When the 193Ir Mössbauer spectrum of tetragonal Ga2Ir2Sc (P4/mbm) is calculated with r2SCAN, the isomer shift against Ir metal (Ir) is -0.16 mm/s.
We ran r2SCAN on the 193Ir Mössbauer spectrum of cubic IrTa2V (Fm-3m) and found that its isomer shift against Ir metal (Ir) is 1.68 mm/s and its quadrupole splitting (Ir) is 0.00 mm/s.
We ran r2SCAN on the 193Ir Mössbauer spectrum of monoclinic IrSn2Sr2 (C2/m) and found that its isomer shift against Ir metal (Ir) is 0.09 mm/s.
When the 193Ir Mössbauer spectrum of orthorhombic IrMgPdZn (Pmmm) is calculated with r2SCAN, the isomer shift against Ir metal (Ir) is -0.86 mm/s.
We ran r²SCAN+rVV10 on the 193Ir Mössbauer spectrum of La4IrAsSe2 (P2/m) and found that its isomer shift against Ir metal (Ir) is 3.67 mm/s.
When the 193Ir Mössbauer spectrum of orthorhombic IrNiYb (Imma) is calculated with r2SCAN, the isomer shift against Ir metal (Ir) is 1.57 mm/s.
We ran r2SCAN on the 193Ir Mössbauer spectrum of monoclinic 6H-perovskite Ba3CaIr2O9 and found that its isomer shift against Ir metal (Ir) is 0.13 mm/s.
When the 193Ir Mössbauer spectrum of orthorhombic Al3BaIr2 (Cmcm) is calculated with r2SCAN, the isomer shift against Ir metal (Ir) is 0.37 mm/s.